Calculated properties

HSE06+D3(BJ) gives P-site S (S(P)) (next to 3 P) in P2Se (P2_1/m) (1 out of 16) a substitutional energy of 0.8 eV.